DFT results

elementary step OC(O)CC(O)O* + * → CC(O)O* + CO2* on Ir(100) by rev-vdW-DF2 => breaking C–C bond length in the transition state 2.08 angstrom, magnitude of the imaginary frequency at the transition state in the rigid-slab approximation 370 1/cm, net QTAIM charge on the adsorbate in the transition state -1.10 e, E_ZPE(TS) − E_ZPE(IS) -0.06 eV